First-principles data

wurtzite aluminum nitride, Re substituting for Al (Re$_{\mathrm{Al}}$), charge -1, spin 5/2, about C3v symmetry, nucleus: Al with 4 N at 1.88 to 1.90 Å, 5.3 Å from the atom with the most spin, mean of 6 alike | r2SCAN on HSE06 geometries | aluminum-27 nuclear quadrupole coupling eQV_zz/h 2.04 MHz | spin density integrated over the atom's Voronoi cell 0.003 electrons